Simulation summary

DFT-r2SCAN predicts that Ba2RuH6 (Fm-3m) has a polaron mass for electrons of 3.6 m0.

r2SCAN+rVV10 shifted to the HSE06 gap gives K3YNp2Te6 (C2/m) a 589 nm absorption coefficient due to k-conserving transitions of 6.0 per μm.

DFT-r2SCAN predicts that CaLa2Ru (C2/m) has a ρλ product along the least favorable axis of 50.7 ×10⁻¹⁶ Ω m² and a spin polarization P of the electric current of -13 %.

r2SCAN with HSE06 band edges gives Pb on Bi's site in kyawthuite (BiSbO4) (C2/c) (in the growth that favours it most) a formation energy at the VBM for charge state 0 of 1.42 eV.

r2SCAN+rVV10 predicts that K2PaSnS4 (P2/m) has a d_NN(Pa–S) of 2.71 angstrom, a d_NN(Sn–S) of 2.90 angstrom and a d_NN(K–S) of 3.13 angstrom.

r2SCAN with HSE06 band edges predicts that Sb replacing Sn (SbSn) in ordered Sn0.5Ge0.5O2 (I4_1md) (under the most favorable growth conditions for the defect) (remark: further charges may be stable) has an energy of defect formation with the Fermi level at the gap centre of -1.19 eV.

r2SCAN+rVV10 with HSE06 band edges gives a BiTeBr/WSi2N4 van der Waals heterostructure (remark: unreliable, as it has next to no gap; this method failed a lab check: barrier for holes) a valence band lineup (WSi2N4 measured from BiTeBr) of 1.246 eV.

r2SCAN+rVV10 with HSE06 band edges predicts that the ZnSnAs2 (100)/CdSnAs2 (100) interface, coincidence cell 2 (remark: not checked against measurements) has a valence band lineup (ZnSnAs2 measured from CdSnAs2) of 0.02 eV.